DFT results

r2SCAN gives Y₅Co₄Si₁₀ [#127] a theoretical band-gap energy of 0.00 eV.

r2SCAN gives La4CO2S [P2/m] a lanthanum 5d density of states at the Fermi energy per eV per lanthanum atom of 0.50, a lanthanum 4f density of states at the Fermi energy per eV per lanthanum atom of 0.094, a carbon 2p density of states at the Fermi energy per eV per carbon atom of 0.13, an oxygen 2p density of states at the Fermi energy per eV per oxygen atom of 0.050 and a sulfur 3p density of states at the Fermi energy per eV per sulfur atom of 0.041.

r2SCAN with spin–orbit coupling gives La₂NiSiI₂ [#156] a SOC-induced valence-band spin splitting of 0.00 meV, a linear spin-splitting coefficient for holes of 0.08 eV Å, a SOC-induced conduction-band spin splitting of 17 meV and a conduction band spin splitting parameter αc of 0.15 eV Å.

r2SCAN predicts that Sc6SbP3S2 [C2/m] has a density of states at the Fermi level of 0.32 per eV per atom.

r2SCAN predicts that Ta2Rh4Zn3 [C2/m] has an average atomic basin volume of tantalum from Bader analysis of 13.1 Å3, an average atomic basin volume of rhodium from Bader analysis of 17.1 Å3 and an average atomic basin volume of zinc from Bader analysis of 11.9 Å3.

r2SCAN+rVV10 predicts that RbIrCl6 [R-3m] has an electron band mass of 6.60 m_e.

r2SCAN predicts that La5CoAu2N [Cmc21] has an E_f of -0.72 eV per atom.

r2SCAN+rVV10 predicts that Ba₂PtSe [#123] has a B/G ratio of 1.89, a speed of sound (longitudinal) of 3.24 km s⁻¹, a shear wave velocity of 1.80 km s⁻¹, a mean sound speed of 2.01 km s⁻¹, a Debye temperature θD of 184 K and a minimum lattice contribution to the thermal conductivity of 0.36 W/m-K.

r2SCAN predicts that NbRu₄Al₃ [#47] has a G of 117 GPa, an E of 299 GPa, a lateral contraction ratio ν of 0.28, a density ρ of 8.61 g cm⁻³, a bulk modulus of elasticity of 229 GPa and a universal elastic anisotropy index of 0.03.

r2SCAN+U gives Li3Mn2Cr2O8 [P-1] an electron effective mass at 20° from [110] of 1.4 m_e, an electron effective mass at 20° from [11̄0] of 2.7 m_e and a me* at 8° from the ab-plane normal of 4.1 m_e.

HSE06 predicts that MnTi₂GeO₆ [#146] has a theoretical minimum direct band gap of 2.46 eV.

r2SCAN gives CuNiTe₃ [#36] a density of states at the Fermi level of 0.48 per eV per atom.